Q: What does r²SCAN give for the Cd(Au) defect (next to 8 Au, 3 In and 1 Pd) in monoclinic In2Au3Pd in C2/m (1/18 substitution)?
A: The density of states within about 0.4 eV of the Fermi level is 0.298 states/eV per atom.

Task: estimate the vdW-DF result for the neutral V(Cu) defect (9-fold site) in orthorhombic Cu3Sr5 in Fmmm (simulation box of 32 atoms).
Answer: density of states within about 0.4 eV of the Fermi level 0.734 states/eV per atom

Q: What does GGA-PBEsol give for monoclinic In2Zn2PNO2 in Pm?
A: The density of states within about 0.4 eV of the Fermi level is 0.078 states/eV per atom and the energy of mixing from ZnInNO and ZnInPO in the Pmc21 structure is 62.15 meV/atom.

Q: What does HISS give for hexagonal Cr2Mo in P6_3/mmc?
A: The density of states within about 0.4 eV of the Fermi level is 0.678 states/eV per atom.

Q: What does GGA-PBEsol give for the neutral v(C) defect in hexagonal AlV4MgC2 in P-6m2 (simulation box of 32 atoms)?
A: The density of states within about 0.4 eV of the Fermi level is 0.761 states/eV per atom.

Task: estimate the HSE result for tetragonal Ga6MoHf in P4/mmm.
Answer: density of states within about 0.4 eV of the Fermi level 0.271 states/eV per atom

Task: estimate the GGA-PBEsol result for the As(N) defect in rhombohedral PdBa6N in R-3 (1/4 substitution).
Answer: density of states within about 0.4 eV of the Fermi level 1.063 states/eV per atom

Q: What does mBEEF give for monoclinic Sn2La5O12 in C2/m?
A: The density of states within about 0.4 eV of the Fermi level is 0.859 states/eV per atom.

Q: What does HSE give for monoclinic Sc6PAs5 in C2/m?
A: The density of states within about 0.4 eV of the Fermi level is 0.090 states/eV per atom.

Task: estimate the GGA-PBEsol result for monoclinic Al5Ru6Ti in C2/m.
Answer: density of states within about 0.4 eV of the Fermi level 0.747 states/eV per atom

Task: estimate the HSE12 result for orthorhombic Sn3ZnRh4Sr2 in C222.
Answer: density of states within about 0.4 eV of the Fermi level 0.326 states/eV per atom

Q: What does GGA-PBEsol give for the O(C) defect in tetragonal Nb4TiC4 in I4/m (1/16 substitution)?
A: The density of states within about 0.4 eV of the Fermi level is 0.443 states/eV per atom.

Q: What does HISS give for W5Mo7 in C2/m (remark: doubtful)?
A: The density of states within about 0.4 eV of the Fermi level is 0.345 states/eV per atom.

Q: What does AM05 give for the W(Zr) defect in fcc zirconium (1/27 substitution)?
A: The density of states within about 0.4 eV of the Fermi level is 1.512 states/eV per atom.

Task: estimate the r²SCAN+D3(BJ) result for the Bi(S) defect (site 2 of 6) in trigonal WNbS3Se in P3m1 (1/24 substitution) (remark: doubtful: the cell may not be fully relaxed).
Answer: density of states within about 0.4 eV of the Fermi level 0.439 states/eV per atom

Q: What does GGA-PBEsol give for a neutral Sn vacancy in Ni3InSnSe2 in R-3m (28-atom cell)?
A: The density of states within about 0.4 eV of the Fermi level is 0.534 states/eV per atom.

Q: What does r²SCAN+rVV10 give for the Nb(Mo) defect (15-fold site) in orthorhombic NiMo3B3 in Cmcm (1/18 substitution)?
A: The density of states within about 0.4 eV of the Fermi level is 0.355 states/eV per atom.

Q: What does WC give for Mg substituting for Hg in RhHg2 in P4/mmm (1 in 16)?
A: The density of states within about 0.4 eV of the Fermi level is 0.404 states/eV per atom.

Task: estimate the HSE result for the neutral Ni(Ti) defect in E-phase NiTiSi (simulation box of 24 atoms).
Answer: density of states within about 0.4 eV of the Fermi level 0.382 states/eV per atom

Q: What does GGA-PBEsol give for the neutral V(Al) defect in tetragonal AlPt6Mg in P4/mmm (simulation box of 32 atoms)?
A: The density of states within about 0.4 eV of the Fermi level is 0.734 states/eV per atom.

Q: What does rVV10 give for the P(Se) defect (site 3 of 3) in triclinic WSe6ICl6 in P-1 (1/12 substitution)?
A: The density of states within about 0.4 eV of the Fermi level is 0.543 states/eV per atom.

Task: estimate the BEEF-vdW result for the neutral H(i) defect in tetragonal GaPd2Mg in P4/mmm (simulation box of 32 atoms).
Answer: density of states within about 0.4 eV of the Fermi level 0.337 states/eV per atom

Task: estimate the WC result for orthorhombic Mo2Ti3Si3 in Amm2.
Answer: density of states within about 0.4 eV of the Fermi level 0.761 states/eV per atom

Task: estimate the AM05 result for the Al(Sn) defect in tetragonal Sn2Mo in I4/mcm (1/16 substitution).
Answer: density of states within about 0.4 eV of the Fermi level 0.533 states/eV per atom

Task: estimate the LDA result for orthorhombic Ga2PtLaGe in Fmm2.
Answer: density of states within about 0.4 eV of the Fermi level 0.355 states/eV per atom

Q: What does vdW-DF-cx give for trigonal Pd4Co7Fe in P3m1?
A: The density of states within about 0.4 eV of the Fermi level is 1.086 states/eV per atom, the spin polarisation near the Fermi level is -54.05 % and the largest spin moment on one atom is 2.484 μB.

Task: estimate the LDA result for orthorhombic VTi5N3 in Cmmm.
Answer: density of states within about 0.4 eV of the Fermi level 0.567 states/eV per atom

Q: What does HSE03 give for Ti2TaGe6 in C222?
A: The density of states within about 0.4 eV of the Fermi level is 0.284 states/eV per atom.

Q: What does mBEEF give for cubic Bi3Y4 in I-43d?
A: The density of states within about 0.4 eV of the Fermi level is 0.923 states/eV per atom.

Task: estimate the HSE12s result for the Cl(F) defect (2-fold site) in tetragonal Ag5CaF8 in I-4 (1/16 substitution).
Answer: density of states within about 0.4 eV of the Fermi level 0.219 states/eV per atom

Task: estimate the r²SCAN+SOC result for a neutral Nb-on-Ta antisite (next to 6 Nb and 2 Ta) in Ta3Nb13 in Amm2 (32-atom cell).
Answer: density of states within about 0.4 eV of the Fermi level 1.357 states/eV per atom

Q: What does HSE give for Ru substituting for Mo in MoN in P3m1 (1 in 18)?
A: The density of states within about 0.4 eV of the Fermi level is 0.408 states/eV per atom.